{"compound": "adsorbate cyclo[CH(SiH3)CHCHCHCH] on a Ti5Si3(0001) slab with Si and Ti both in the terminating layer", "method": "rev-vdW-DF2", "remark": "the program warned about an electronic state; some starts fell apart, so it may be short-lived", "zero-point energy change on adsorption [eV]": 0, "work function change on adsorption (one adsorbate per 1.44 nm²) [eV]": 0.11, "highest harmonic wavenumber of the adsorbate [cm-1]": 3135}
{"compound": "H2O/HfN(100) with mixed Hf/N termination", "method": "rev-vdW-DF2", "zero-point energy change on adsorption [eV]": 0.06, "net Bader charge on the adsorbate [e]": -0.08, "work function change on adsorption (one adsorbate per 1.03 nm²) [eV]": -0.07, "highest harmonic wavenumber of the adsorbate [cm-1]": 3531}
{"compound": "AlCpI2 adsorbed on Al-terminated NiAl(100)", "method": "rev-vdW-DF2", "remark": "an adsorbate's ring lies on the surface, and has nearly left its metal", "zero-point energy change on adsorption [eV]": -0.09, "work function change on adsorption (one adsorbate per 1.0 nm²) [eV]": 0.69, "highest harmonic wavenumber of the adsorbate [cm-1]": 2947}
{"compound": "Ru(tmm)(CO)3 adsorbed on Al/Ru-terminated RuAl(110)", "system": "tmm: trimethylenemethane", "method": "rev-vdW-DF2", "remark": "a pose with a barely broken bond is lower; some starts fell apart, so it may be short-lived", "zero-point energy change on adsorption [eV]": -0.06, "net Bader charge on the adsorbate [e]": -1.85, "work function change on adsorption (one adsorbate per 1.77 nm²) [eV]": -0.02, "highest harmonic wavenumber of the adsorbate [cm-1]": 3108}
{"compound": "AlH(CH3)Cl on Al-terminated Ni2Al3(10-11)", "method": "rev-vdW-DF2", "zero-point energy change on adsorption [eV]": 0.03, "net Bader charge on the adsorbate [e]": -1.20, "work function change on adsorption (one adsorbate per 1.21 nm²) [eV]": 0.23, "highest harmonic wavenumber of the adsorbate [cm-1]": 3011}
{"compound": "Hacac/Ir(100) adsorption system", "system": "Hacac: acetylacetone (enol)", "method": "rev-vdW-DF2", "zero-point energy change on adsorption [eV]": 0, "net Bader charge on the adsorbate [e]": -0.44, "work function change on adsorption (one adsorbate per 1.19 nm²) [eV]": -0.91, "highest harmonic wavenumber of the adsorbate [cm-1]": 3079}
{"compound": "TaCp(CO)4 adsorbed on N-terminated ε-TaN(10-11)", "method": "rev-vdW-DF2", "zero-point energy change on adsorption [eV]": -0.11, "net Bader charge on the adsorbate [e]": -2.07, "work function change on adsorption (one adsorbate per 1.96 nm²) [eV]": 0.25, "highest harmonic wavenumber of the adsorbate [cm-1]": 3130}
{"compound": "SiBr3Cl adsorbed on Sc/Si-terminated ScSi(010) (axes c < a < b)", "method": "rev-vdW-DF2", "zero-point energy change on adsorption [eV]": -0.03, "net Bader charge on the adsorbate [e]": -1.60, "work function change on adsorption (one adsorbate per 1.16 nm²) [eV]": 1.37, "highest harmonic wavenumber of the adsorbate [cm-1]": 356}
{"compound": "Al(CH3)2Cp adsorbed on Al/Cu-terminated θ-CuAl2(101)", "method": "rev-vdW-DF2", "zero-point energy change on adsorption [eV]": -0.01, "net Bader charge on the adsorbate [e]": -0.20, "work function change on adsorption (one adsorbate per 1.41 nm²) [eV]": -0.20, "highest harmonic wavenumber of the adsorbate [cm-1]": 3134}
{"compound": "CH2CNH/CoSi2(110) with mixed Co/Si termination", "method": "rev-vdW-DF2", "zero-point energy change on adsorption [eV]": 0.1, "net Bader charge on the adsorbate [e]": -1.29, "work function change on adsorption (one adsorbate per 1.21 nm²) [eV]": -0.41, "highest harmonic wavenumber of the adsorbate [cm-1]": 3356}
{"compound": "vtms adsorbed on Al/Cu-terminated η2-CuAl(001) (axes b < c < a)", "system": "vtms: vinyltrimethylsilane, SiC5H12", "method": "rev-vdW-DF2", "zero-point energy change on adsorption [eV]": -0.01, "net Bader charge on the adsorbate [e]": -1.35, "work function change on adsorption (one adsorbate per 1.23 nm²) [eV]": 0.17, "highest harmonic wavenumber of the adsorbate [cm-1]": 3012}
{"compound": "cyclo[C(CH3)(SiI3)CHCHCHCH] adsorbed on Si-terminated HfSi(210) (axes b < c < a)", "method": "rev-vdW-DF2", "remark": "an adsorbate has partly split; some starts fell apart, so it may be short-lived", "zero-point energy change on adsorption [eV]": -0.03, "net Bader charge on the adsorbate [e]": -1.22, "work function change on adsorption (one adsorbate per 2.14 nm²) [eV]": 0.08, "highest harmonic wavenumber of the adsorbate [cm-1]": 3137}
{"compound": "adsorbed SiH3CH3 on silicon-terminated MoSi2(10-11) (hexagonal polymorph)", "method": "rev-vdW-DF2", "zero-point energy change on adsorption [eV]": 0.01, "net Bader charge on the adsorbate [e]": -0.02, "work function change on adsorption (one adsorbate per 1.07 nm²) [eV]": -0.15, "highest harmonic wavenumber of the adsorbate [cm-1]": 3021}